DFT results

Task: estimate the HISS result for a Fe-on-Co substitution (FeCo) in intermetallic SrCo₂Al₉ in No. 191 (1 of 4 replaced).
Answer: mean density of states in a window of roughly ±0.4 eV centred on EF 0.181 states/eV per atom

Task: estimate the r²SCAN result for intermetallic MgSc₂In in No. 47.
Answer: mean density of states in a window of roughly ±0.4 eV centred on EF 0.827 states/eV per atom

Q: What does HSE12s give for a P-on-S substitution (PS) in CoTeS₂ in No. 166 (12.5% P-doped)?
A: The mean density of states in a window of roughly ±0.4 eV centred on EF is 0.229 states/eV per atom.

Q: What does PBEsol give for an Au-on-Ag substitution (AuAg) in intermetallic Sr₃Pd₇Ag₂ in No. 12 (1 of 6 replaced)?
A: The mean density of states in a window of roughly ±0.4 eV centred on EF is 0.446 states/eV per atom.